Calculated properties

r2SCAN+rVV10//rev-vdW-DF2 run on Ru(tmm)(CO)3 adsorbed on Ru(10-15) precovered with 2.4 tmm per nm², 1.69 nm² cell, tmm: trimethylenemethane (remark: the same calculation in rev-vdW-DF2 missed its lab check on clean surfaces; a ligand is bound by another atom than usual) finished: Ead (negative = bound) = -3.92 eV